Simulation summary

crystal, case, theory, remark, isotropic component of the ¹⁷O hyperfine tensor [MHz], smallest-magnitude principal value of the ¹⁷O hyperfine tensor [MHz], principal ¹⁷O hyperfine coupling constant of intermediate magnitude [MHz], ¹⁷O hyperfine tensor eigenvalue of greatest magnitude [MHz]
a-InGaZnO4 at a low density of 5.53 g/cm³, "O atom (neighbours In at 2.15 Å (which has 4 O), In at 2.16 Å (6 O), Zn at 2.27 Å (5 O), In at 2.29 Å (5 O); 3.55 Å from the defect) at an O vacancy holding one H (charge 0; as H on metal; the missing O was bonded to 2 In and 1 Ga; nearest metals Ga at 1.7 Å, In at 2.6 Å, Ga at 2.9 Å, Zn at 3.2 Å and Ga at 3.5 Å)", HSE06 on r2SCAN geometries, not checked against measurements; a learned potential made the glass; it may ionize in a larger cell; this form is never the stable one in HSE06, -88.0, -78.0, -79.0, -107
amorphous InGaZnO_x (In/Ga/Zn molar ratio 2/1/2), "O atom (neighbours Zn at 1.88 Å (which has 3 O), In at 2.06 Å (4 O), In at 2.13 Å (6 O); 2.95 Å from the defect) at an O vacancy (charge +1; the missing O was bonded to 1 In, 1 Ga and 1 Zn; nearest metals Zn at 1.8 Å, In at 1.9 Å, Ga at 2.4 Å, Zn at 3.0 Å and In at 3.3 Å)", HSE06 on r2SCAN geometries, not checked against measurements; a learned potential made the glass; this form is never the stable one in HSE06, -68.0, -49.0, -49.0, -105
amorphous Ga-Zn oxide (Ga:Zn = 5:1), "O atom (neighbours Ga at 1.78 Å (which has 3 O), Ga at 1.90 Å (5 O), Ga at 2.00 Å (5 O); 3.18 Å from the defect) at an O vacancy (charge +1; the missing O was bonded to 2 Ga and 1 Zn; nearest metals Ga at 1.9 Å, Ga at 1.9 Å, Zn at 2.6 Å, Ga at 3.1 Å and Ga at 3.3 Å)", r²SCAN, not checked against measurements; a learned potential made the glass; this form is never the stable one in HSE06, -27.3, -14.1, -14.6, -53.2
a-Ga-Zn-O (cation ratio Ga:Zn = 2:1), "O atom (neighbours Ga at 1.82 Å (which has 3 O), Zn at 1.96 Å (4 O), Zn at 2.15 Å (4 O), Zn at 2.26 Å (4 O); 2.37 Å from the defect) at an O vacancy (charge +1; the missing O was bonded to 2 Ga and 1 Zn; nearest metals Ga at 1.7 Å, Ga at 1.8 Å, Zn at 2.2 Å, Zn at 3.0 Å and Ga at 3.0 Å)", LAK on r2SCAN geometries, not checked against measurements; a learned potential made the glass; this form is never the stable one in HSE06, -39.1, -28.7, -28.9, -59.6
Ga2O3 with an amorphous structure, "O atom (neighbours Ga at 1.83 Å (which has 4 O), Ga at 2.05 Å (6 O), Ga at 2.08 Å (4 O), Ga at 2.14 Å (5 O); 2.99 Å from the defect) at an O vacancy (charge +1; the missing O was bonded to 3 Ga; nearest metals Ga at 1.9 Å, Ga at 2.3 Å, Ga at 2.9 Å, Ga at 3.2 Å and Ga at 3.5 Å)", r²SCAN, not checked against measurements; a learned potential made the glass; this form is never the stable one in HSE06, -60.4, -51.6, -51.7, -77.8
amorphous In-Ga-Zn oxide (In:Ga:Zn = 1:1:4), "O atom (neighbours Zn at 1.99 Å (which has 4 O), Zn at 2.16 Å (5 O), In at 2.21 Å (5 O), In at 2.22 Å (6 O); 2.57 Å from the defect) with the most spin in its sphere at interstitial H (charge 0; as H on metal; nearest metals Zn at 1.7 Å, Zn at 1.7 Å, Zn at 3.3 Å, Ga at 3.4 Å and In at 3.5 Å)", LAK on r2SCAN geometries, a learned potential made the glass; the structure isn't a minimum in HSE06; this form is never the stable one in HSE06, -31.0, -3.0, -3.0, -88.0
a-Ga-Zn-O (cation ratio Ga:Zn = 1:5), "O atom (neighbours Ga at 1.83 Å (which has 3 O), Ga at 1.91 Å (4 O), Zn at 2.09 Å (5 O); 2.64 Å from the defect) at an O vacancy (charge +1; the missing O was bonded to 1 Ga and 2 Zn; nearest metals Ga at 1.8 Å, Zn at 1.8 Å, Zn at 1.8 Å, Zn at 3.1 Å and Zn at 3.4 Å)", HSE06 on r2SCAN geometries, not checked against measurements; a learned potential made the glass; this form is never the stable one in HSE06, -61.4, -48.5, -48.9, -86.7
amorphous In-Ga-Zn oxide (In:Ga:Zn = 1:3:2), "O atom (neighbours Zn at 1.93 Å (which has 4 O), In at 2.10 Å (5 O), In at 2.20 Å (6 O); 2.71 Å from the defect) at an O vacancy (charge +1; the missing O was bonded to 1 In, 1 Ga and 1 Zn; nearest metals In at 2.3 Å, Zn at 2.3 Å, Ga at 2.6 Å, Zn at 3.2 Å and Ga at 3.6 Å)", HSE06 on r2SCAN geometries, not checked against measurements; a learned potential made the glass; it may ionize in a larger cell; this form is never the stable one in HSE06, -64.5, -52.9, -53.2, -87.3
a-In-Zn-O (cation ratio In:Zn = 1:3), "O atom (neighbours Zn at 1.96 Å (which has 3 O), In at 2.12 Å (5 O), Zn at 2.20 Å (4 O), In at 2.24 Å (6 O); 2.62 Å from the defect) at an O vacancy (charge +1; the missing O was bonded to 4 Zn; nearest metals Zn at 1.7 Å, Zn at 2.0 Å, Zn at 2.4 Å, Zn at 2.5 Å and Zn at 3.4 Å)", HSE06 on r2SCAN geometries, not checked against measurements; a learned potential made the glass; this form is never the stable one in HSE06, -57.9, -51.1, -51.7, -70.9
a-In-Ga-O (cation ratio In:Ga = 3:1), "O atom (neighbours Ga at 1.92 Å (which has 5 O), In at 2.11 Å (6 O), In at 2.14 Å (6 O), In at 2.63 Å (6 O); 2.02 Å from the defect) at an O vacancy (charge +1; the missing O was bonded to 3 In and 1 Ga; nearest metals Ga at 1.7 Å, In at 1.9 Å, In at 2.4 Å, In at 3.2 Å and Ga at 3.4 Å)", LAK on r2SCAN geometries, not checked against measurements; a learned potential made the glass; it may ionize in a larger cell; this form is never the stable one in HSE06, -47.6, -40.2, -40.5, -62.1
amorphous Ga-Zn oxide (Ga:Zn = 1:1), "O atom (neighbours Ga at 1.80 Å (which has 3 O), Zn at 1.87 Å (4 O), Zn at 1.94 Å (4 O); 1.63 Å from the defect) at an O vacancy (charge +1; the missing O was bonded to 1 Ga and 2 Zn; nearest metals Ga at 1.5 Å, Zn at 2.1 Å, Zn at 2.2 Å, Ga at 2.9 Å and Ga at 3.2 Å)", LAK on r2SCAN geometries, not checked against measurements; a learned potential made the glass; this form is never the stable one in HSE06, -61.4, -48.9, -49.3, -85.9
a-In-Zn-O (cation ratio In:Zn = 1:1), "O atom (neighbours Zn at 1.97 Å (which has 4 O), Zn at 2.04 Å (4 O), Zn at 2.07 Å (4 O), In at 2.12 Å (4 O); 3.04 Å from the defect) at an O vacancy (charge +1; the missing O was bonded to 4 In; nearest metals In at 2.1 Å, In at 2.3 Å, In at 2.4 Å, In at 2.4 Å and Zn at 3.3 Å)", LAK on r2SCAN geometries, not checked against measurements; a learned potential made the glass; it may ionize in a larger cell; this form is never the stable one in HSE06, -53.9, -44.4, -44.8, -72.4